Computed values

Q: What does revPBE give for NiCo2S4 (nickel cobalt sulphide) (C2/m, no. 12)?
A: The energy of formation is -0.27 eV/atom.

Task: estimate the rev-vdW-DF2 result for ZnSnN2 (zinc tin nitride) (P3m1, no. 156).
Answer: energy of formation 0.03 eV/atom